| Compound | Space group | System | Theory | Remark | Result |
|---|---|---|---|---|---|
| bare WC(0001), ending in W | - | ordered monolayer of the phosphonic acid C8H19O3P (R-PO(OH)2 → RPO3H* + ½ H2, R = octyl), coverage 3.9 molecules nm⁻², 2 per surface cell | optB88-vdW on rev-vdW-DF2 geometries | this kind of calculation missed its lab check; such changes were mostly too negative; noisy by about 0.05 eV | change in work function on coating -2.69 eV |
| the reaction Ir(hfac)(CO)2* → Ir(CO)2* + hfac* on Ir(211) precovered with 7.7 NH per nm² | - | 1.82 nm² cell, hfac: hexafluoroacetylacetonate | harmonic transition-state theory on RPBE//rev-vdW-DF2 | an adsorbed state may be short-lived; it may split as it lands; the barrier may be far too high, as the path may not begin at the reactant's lowest pose; DFT didn't follow the whole path; may be too fast, as any rise to the separated fragments isn't counted; the reactant is unbound in this method, so this means little | log10 of the forward rate constant in s⁻¹ (200 °C) 10.7; log10 of the forward rate constant in s⁻¹ (300 °C) 11.3; log10 of the forward rate constant in s⁻¹ (400 °C) 11.7 |
| a-GaZnO (Ga:Zn = 1:5) | - | Zn atom (bonded to 4 O at 1.94 to 2.10 Å), non-defective cell, melt-quench realization 7 | HSE06 on r²SCAN geometries | such values missed their lab check; a learned potential made the glass; the sign means little, as η is near 1 | quadrupole coupling C_Q of ⁶⁷Zn -26.6 MHz |
| cubic gallium monoarsenide | - | Cl interstitial, charge state +1, free-carrier scattering neglected, defect concentration 1 × 10²⁰ cm⁻³, T = 300 K, RTA | PBEsol (partly with r²SCAN force constants) + T-matrix and Boltzmann transport | the same calculation in r2SCAN missed its lab check on dopants that give free carriers; the defect's scattering is probably a little low; from a small supercell, whose images affect the defect strongly; rough, as an atom is too loosely held to be harmonic | phonon frequency (below which 50% of the heat is carried) 1.4 THz; phonon mean free path (below which 50% of the heat is carried) 100 nm |
| 2H-stacked MoTe$_{2}$ (P63/mmc) in which technetium substitutes for 4.17% of the molybdenum atoms (impurity density 5.4×10²⁰ cm⁻³) | - | bulk layered host, neutral dopants in periodic supercell geometry, lattice held at undoped r2SCAN+rVV10 values, site sym. mm2, w/o SOC | LAK on r²SCAN+rVV10 geometries | not checked against measurements; another form is close in energy, and other methods may prefer it | band velocity relative to the undoped band's (corrected for the array's band folding, conduction band, at the level that one electron per dopant would reach) 0.92; spectral weight kept by the unfolded band (conduction band, at the level that one electron per dopant would reach) 83 %; share of the band on Tc (conduction band, at the level that one electron per dopant would reach) 9.5 %; share of the band on the replaced atom before doping (conduction band, at the level that one electron per dopant would reach) 3.1 % |
| clean β-Ga$_{2}$O$_{3}$(010) slab | - | surface Ga atom (bonded to 3 O, and to N of the adsorbate; level with the adsorbate-free surface's top heavy atom) beside intact adsorbed SiMe3(NMe2), coverage 0.73 × 10¹⁴ cm⁻² | r²SCAN+rVV10 | the surface is metastable, as it has a lower form | shortest bond length Ga-O 1.77 Å; longest bond length Ga-O 1.87 Å; bond length Ga-N (to the adsorbate) 2.06 Å |
| solid C7H20BNOSi (SMILES [BH3-][N+]1([Si](C)(C)C)CCOCC1) | - | molecular crystal, space group P21/c, 4 formula units per primitive cell | r²SCAN+rVV10//rev-vdW-DF2 | the same calculation in rev-vdW-DF2 missed its lab check on differences between like compounds | static sublimation energy (no vibrations) 106.8 kJ/mol; sublimation enthalpy at 298 K 101.5 kJ/mol |
| initially bare 4H-SiC(11-20) after adsorption of 7.5 F per nm² | - | reaction 1/2 F2(g) → F(surface), 1.07 nm² surface cell | r²SCAN+rVV10 | this method missed its lab check on metals | mean reaction energy (from zero up to this coverage) -4.74 eV; mean reaction energy (from 3.7 per nm² up to this coverage) -4.72 eV |
| C | Fd-3m | Sc on C's site, charge 0, spin 1/2, about Cs symmetry, nucleus: C with 4 C at 1.49 to 1.58 Å and 1 Sc at 2.45 Å, 1.49 Å from the atom with the most spin, mean of 4 alike | r²SCAN on HSE06 geometries | in a test radical the isotropic part was over 25% off the all-electron value | isotropic ¹³C hyperfine coupling a -11.7 MHz; axial ¹³C hyperfine coupling b (A∥ = a + 2b) 1.49 MHz |
| single H atom bound to the Al/Sc-terminated Al$_{3}$Sc(111) slab already bearing 8.6 Br adatoms per nm² | - | surface cell area 1.16 nm² | r²SCAN+rVV10//rev-vdW-DF2 | the same calculation in rev-vdW-DF2 missed its lab check on clean surfaces | formation energy (against H2(g)) -0.35 eV; change in adsorption energy from the clean surface (positive if weaker) 0.15 eV |
| cobalt metal | P6$_{3}$/mmc, #194 | interstitial C ($\mathrm{C_{i}}$) diffusion, FM spin configuration | RPBE | this method missed its lab check on diffusivities | migration barrier for diffusion in three dimensions (without zero-point energy) 1.60 eV; migration barrier for diffusion in three dimensions (with zero-point energy) 1.56 eV |
| α-quartz germanium oxide | - | Si at the Ge position next to F at the O position, charge +1, C1 symmetry, local vibrational mode: the 6th highest of 9, in a phonon gap | r2SCAN meta-GGA | - | share of the mode's kinetic energy (on an O 1.62 Å from the defect's Si, the highest in share of 3 such) 0.17; share of the mode's kinetic energy (on an O 1.62 Å from the defect's Si, the 2nd highest in share of 3 such) 0.14; share of the mode's kinetic energy (on the defect's Si) 0.12; share of the mode's kinetic energy (on a nearby O) 0.12; share of the mode's kinetic energy (on a Ge 3.18 Å from the defect's F) 0.09; share of the mode's kinetic energy (on a nearby Ge) 0.07 |